Simulation summary

Formula  Space group  Method  Result
Lu3AgAu2In3  P-62m  r2SCAN meta-GGA  magnetic moment 0.0 μB/atom
In2GeP2  R3m  r2SCAN meta-GGA  volume 25 Å³/atom